Calculated properties

r2SCAN+rVV10 gives ordered AgGaS0.5Se1.5 in C2 a ΔE_f of -0.56 eV/atom.
PET-OMat-S (machine-learned potential) predicts that Hf3NbS8 in P-3m1 (remark: doubtful: it includes the strain energy of another functional's geometry) has a ΔE_f of -1.40 eV/atom.
r2SCAN+rVV10 predicts that CuGa5Te8 in P-42m (remark: doubtful: it includes the strain energy of another functional's geometry) has a ΔE_f of -0.36 eV/atom.
r2SCAN predicts that Li2S2Sr in P-3m1 has a ΔE_f of -1.89 eV/atom.
optB86b-vdW gives C5Si2TiW2 in R3m (remark: doubtful: it includes the strain energy of another functional's geometry) a ΔE_f of 0.19 eV/atom.
r2SCAN predicts that Zn3SO2 in Pm has a ΔE_f of -1.32 eV/atom.
HSE06 predicts that Ti3AsN2 in P63/mmc (remark: doubtful: it includes the strain energy of another functional's geometry) has a ΔE_f of -1.48 eV/atom.
revTPSS gives Y2Ag2SeS3 in Cm (remark: doubtful: it includes the strain energy of another functional's geometry) a ΔE_f of -1.31 eV/atom.
r2SCAN-L predicts that AsAuCa in P6_3mc has a ΔE_f of -0.90 eV/atom.
PET-MAD-S 1.6 (machine-learned potential) gives Ba4Cu2Sb3P in Cm a ΔE_f of -0.94 eV/atom.
MACE-MPA-0 (machine-learned potential) gives NbPtZn in Cmcm (remark: doubtful: it relaxed to a cell whose proportions differ from the given one's by over 8%) a ΔE_f of -0.44 eV/atom.
PBEsol gives Ge3Ni4Ti in Im-3m a ΔE_f of -0.31 eV/atom.